Computed values

At the r²SCAN level, cubic tellurium(IV) oxide (TeO2) (Ia-3) shows an E_f of -0.99 eV atom⁻¹. When TeO2 (P41212) is measured, the formation enthalpy is -322.6 kJ/mol (298 K).
At the r²SCAN level, orthorhombic trimagnesium dinitride (Mg3N2) (Amm2) shows a net magnetization of 0.00 μB per atom.